Computed values

Within PBEsol ΔSCF on r2SCAN+rVV10 geometries, a surface Cu atom (bonded to 9 Cu, and to F of the adsorbate; 0.1 Å above the adsorbate-free surface's top heavy atom; one of 7 alike) beside the adsorbed product of the step MoF6 → MoF5* + F* on clean (111) surface of copper (θ = 1.14 nm⁻²) (remark: its lab check passed, but had no case like this; may be in another magnetic state; the product may have lower forms) is found to have a core-level Cu 2p3/2 binding energy (from the Fermi level, calibrated to one measured line) of 932.22 eV and a core-level Cu 2p3/2 binding-energy shift (relative to the substrate's own line) of -0.59 eV.